First-principles data

When a substitutional Au impurity at the Ga site in zinc blende gallium monoarsenide (F-43m, no. 216) (M_tot = 1 μ_B at q = -1, M_tot = 0 μ_B at q = -2) is calculated with HISS (remark: such values missed their lab check), the emission linewidth at 0 K for electron capture by the -1 charge state is 0.11 eV and the free-to-bound emission linewidth at 0 K (hole capture in charge state -2) is 0.11 eV.
When the complex formed by a substitutional vanadium impurity at the Si site and a Si monovacancy in 4H-carborundum (P6_3mc, no. 186) (hexagonal and quasi-cubic Si sites, net spin 0 μB at charge +1 and 1 μB at charge 0, metastable configuration at charge +1) is calculated with r2SCAN meta-GGA (remark: the same atoms are lower as another defect; the spin is unsure; may be a broken-symmetry spin state; one charge would lose its carrier to a band; such values missed their lab check), the emission linewidth at 0 K for electron capture by the +1 charge state is 0.35 eV.
When the complex formed by a substitutional Ti impurity at the Hf site and N in an interstitial position in monoclinic hafnium(IV) oxide (μ_tot(q = +1) = 0 μB, μ_tot(q = 0) = 1 μB, q = +1 in a metastable atomic configuration) is calculated with DD-r2SCAN (remark: a lower electronic state was found; one charge is never the lowest (negative U); such values missed their lab check), the emission linewidth at 0 K for electron capture by the +1 charge state is 0.58 eV.
When As on Al's site in wurtzite AlN (P63mc) (net spin 0 μB at charge +2 and 1 μB at charge +1) is calculated with HISS (remark: one charge is never the lowest (negative U); such values missed their lab check), the emission linewidth at 0 K for electron capture by the +2 charge state is 0.58 eV and the free-to-bound emission linewidth at 0 K (hole capture in charge state +1) is 0.80 eV.